First-principles data

formula & space group & functional & largest long-lived d-shell local moment in the paramagnetic state [Bohr magnetons] & maximum equal-time d-shell moment [Bohr magnetons] \\
\hline
Fe$_5$Sn & P$\bar{3}$m1 & PBEsol+DMFT & 2.278 & 2.577 \\